Simulation summary

Within DFT (PBEsol), Sb_6 cluster on the clean distorted cubic TaN(100) surface (minimum-energy configuration found, non-reacted with the surface) (remark: the same calculation in r2SCAN+rVV10 missed its lab check; a soft, vacancy-free slab, unlike the real crystal) is found to have a cluster binding energy per atom vs. separated adatoms on the surface (positive = bound) of 0.35 eV, an E_bind per atom, free-atom reference (positive = stable) of 3.60 eV, an energy required to break up into separate 4- and 2-atom clusters on the surface of 0.12 eV and an energy required to break up into separate 3- and 3-atom clusters on the surface of 0.34 eV.
Within RPBE, a 2-atom Rh nanocluster on Mo(110) with O occupying threefold hollows in a (2×1) superstructure at 50% of a monolayer (best structure found, including reacted configurations) (remark: the same calculation in r2SCAN+rVV10 missed its lab check; may include a change of the surface itself; it reacts with the surface, and a lower structure may well be missing) is found to have a cluster binding energy per atom vs. separated adatoms on the surface (positive = bound) of 0.44 eV, an energy per metal atom referenced to the bulk phase of the metal of 0.42 eV and an E_bind per atom, free-atom reference (positive = stable) of 4.56 eV.
Within HSE06+D3(BJ)//r2SCAN+rVV10, Mo_4 supported on α-cristobalite SiO₂(101) at a surface NH₂ coverage of 4.9 nm⁻² (minimum-energy configuration found, non-reacted with the surface) (remark: the same calculation in r2SCAN+rVV10 missed its lab check; the program warned about an electronic state; the surface is metastable, as it has a lower form) is found to have a cluster binding energy per atom vs. separated adatoms on the surface (positive = bound) of 1.71 eV.
Within DFT (PBEsol), a 3-atom gold cluster supported on monolayer HfS₂ in the 1T phase (minimum-energy configuration found, non-reacted with the surface) (remark: the same calculation in r2SCAN+rVV10 missed its lab check; rests on an intact structure that is metastable against reacting with the surface) is found to have a cluster binding energy per atom vs. separated adatoms on the surface (positive = bound) of 0.53 eV and an E_(N−1) + E_1 − E_N (adsorbed clusters and isolated adatom) of 1.06 eV.
Within DFT (PBEsol), Nb_6 cluster supported on a MoS₂ monolayer (minimum-energy configuration found, non-reacted with the surface) (remark: the same calculation in r2SCAN+rVV10 missed its lab check) is found to have a cluster binding energy per atom vs. separated adatoms on the surface (positive = bound) of 2.44 eV and an energy per metal atom referenced to the bulk phase of the metal of 2.07 eV.
a supported Pt_2 cluster on bare MgO(100) (minimum-energy configuration found, non-reacted with the surface) was studied in r2SCAN+rVV10 (remark: this method missed its lab check), where its cluster binding energy per atom vs. separated adatoms on the surface (positive = bound) equals 0.42 eV, its E_(N−1) + E_1 − E_N (adsorbed clusters and isolated adatom) equals 0.85 eV, its energy per metal atom referenced to the bulk phase of the metal equals 2.97 eV and its E_bind per atom, free-atom reference (positive = stable) equals 3.14 eV.
a supported Cu_5 cluster on bare GaN(101̄0) (minimum-energy configuration found, non-reacted with the surface) was studied in rev-vdW-DF2 (remark: the same calculation in r2SCAN+rVV10 missed its lab check), where its cluster binding energy per atom vs. separated adatoms on the surface (positive = bound) equals 0.64 eV, its E_(N−1) + E_1 − E_N (adsorbed clusters and isolated adatom) equals 0.96 eV, its energy per metal atom referenced to the bulk phase of the metal equals 0.76 eV, its E_bind per atom, free-atom reference (positive = stable) equals 2.84 eV and its energy required to break up into separate 3- and 2-atom clusters on the surface equals 0.84 eV.
Sn_2 cluster supported on a WSe₂ monolayer (minimum-energy configuration found, non-reacted with the surface) was studied in DFT (PBEsol) (remark: the same calculation in r2SCAN+rVV10 missed its lab check), where its cluster binding energy per atom vs. separated adatoms on the surface (positive = bound) equals 0.99 eV and its E_(N−1) + E_1 − E_N (adsorbed clusters and isolated adatom) equals 1.97 eV.
2-atom Cu cluster on the Cu(100) surface (minimum-energy configuration found, non-reacted with the surface) was studied in DFT (PBEsol) (remark: the same calculation in r2SCAN+rVV10 missed its lab check), where its cluster binding energy per atom vs. separated adatoms on the surface (positive = bound) equals 0.19 eV, its E_(N−1) + E_1 − E_N (adsorbed clusters and isolated adatom) equals 0.37 eV, its energy per metal atom referenced to the bulk phase of the metal equals 0.53 eV and its E_bind per atom, free-atom reference (positive = stable) equals 3.55 eV.
a 6-atom Cu nanocluster on β-Si₃N₄(101̄0) whose surface holds 4.5 NH₂ and 4.5 NH per nm² (minimum-energy configuration found, non-reacted with the surface) was studied in DFT (PBEsol) (remark: the same calculation in r2SCAN+rVV10 missed its lab check; may include a change of the surface itself), where its cluster binding energy per atom vs. separated adatoms on the surface (positive = bound) equals 1.54 eV and its E_(N−1) + E_1 − E_N (adsorbed clusters and isolated adatom) equals 2.14 eV.
Within HSE06+D3(BJ)//r2SCAN+rVV10, the Mo_n cluster (n = 2) on Si₀.₅Ge₀.₅(100)-(2×1) precovered with one H per dimerized surface atom (best structure found, including reacted configurations) (remark: the same calculation in r2SCAN+rVV10 missed its lab check; an atom lies within the surface; includes the cost of raising sunken adatoms to the surface; it reacts with the surface, and a lower structure may well be missing; the program warned about an electronic state) is found to have a cluster binding energy per atom vs. separated adatoms on the surface (positive = bound) of 1.10 eV.
a 3-atom Mo cluster on bare WC(0001), ending in W (lowest form found, unreacted with the surface) was studied in RPBE (remark: the same calculation in r2SCAN+rVV10 missed its lab check), where its cluster binding energy per atom vs. separated adatoms on the surface (positive = bound) equals 0.25 eV, its E_(N−1) + E_1 − E_N (adsorbed clusters and isolated adatom) equals 0.52 eV, its energy per metal atom referenced to the bulk phase of the metal equals 1.02 eV and its E_bind per atom, free-atom reference (positive = stable) equals 4.63 eV.
Within HSE06+D3(BJ)//r2SCAN+rVV10, a supported Al_6 cluster on bare GaAs(110) (minimum-energy configuration found, non-reacted with the surface) (remark: the same calculation in r2SCAN+rVV10 missed its lab check; the flat form isn't level) is found to have a cluster binding energy per atom vs. separated adatoms on the surface (positive = bound) of 0.81 eV, an E_bind per atom, free-atom reference (positive = stable) of 3.11 eV and an energy required to break up into separate 4- and 2-atom clusters on the surface of 1.39 eV.
Within rev-vdW-DF2, a cluster of 6 iridium atoms on a bare (101̄0)-oriented wurtzite ZnO substrate (minimum-energy configuration found, non-reacted with the surface) (remark: the same calculation in r2SCAN+rVV10 missed its lab check; a larger cell may hold a lower, longer shape; rests on an intact structure that is metastable against reacting with the surface; the flat form isn't level) is found to have a cluster binding energy per atom vs. separated adatoms on the surface (positive = bound) of 2.51 eV, an E_(N−1) + E_1 − E_N (adsorbed clusters and isolated adatom) of 3.27 eV, an energy per metal atom referenced to the bulk phase of the metal of 2.33 eV, an E_bind per atom, free-atom reference (positive = stable) of 5.38 eV, an energy required to break up into separate 4- and 2-atom clusters on the surface of 3.82 eV and an energy required to break up into separate 3- and 3-atom clusters on the surface of 3.87 eV.
a supported Mo_6 cluster on bare TiC(100) (minimum-energy configuration found, non-reacted with the surface) was studied in r2SCAN+rVV10 (remark: this method missed its lab check), where its cluster binding energy per atom vs. separated adatoms on the surface (positive = bound) equals 1.21 eV, its energy per metal atom referenced to the bulk phase of the metal equals 1.47 eV, its E_bind per atom, free-atom reference (positive = stable) equals 4.51 eV and its energy required to break up into separate 4- and 2-atom clusters on the surface equals 1.82 eV.
Within r2SCAN+rVV10, Mg_2 cluster adsorbed on W(110) (minimum-energy configuration found, non-reacted with the surface) (remark: this method missed its lab check) is found to have a cluster binding energy per atom vs. separated adatoms on the surface (positive = bound) of 0.01 eV, an E_(N−1) + E_1 − E_N (adsorbed clusters and isolated adatom) of 0.03 eV, an energy per metal atom referenced to the bulk phase of the metal of -0.63 eV and an E_bind per atom, free-atom reference (positive = stable) of 2.45 eV.